Relaxed structures from a DFT study of the gas-phase silylation WO2Cl2 + SiH2Cl2 → WO2(SiHCl2)Cl + HCl

They can include metastable forms and fragments. Learned potentials proposed many of the starting structures.

A free molecule (3 Cl, 1 H, 2 O, 1 Si and 1 W atoms, singlet), relaxed in ωB97X-D3(BJ):
8
pbc="F F F"
W 0.93 0.802 -0.497
Cl 1.434 -0.044 -2.532
Cl -0.091 -2.488 0.748
Si -0.854 -0.594 0.654
H -1.278 -0.17 2
Cl -2.465 -0.575 -0.603
O 2.141 0.75 0.684
O 0.181 2.319 -0.454
